Calculated properties

- PbAu2SeS [#19]: r2SCAN+rVV10 calculated Eg 1.1 eV
- LiIrPtGa4 [#123]: r²SCAN calculated Eg 0.0 eV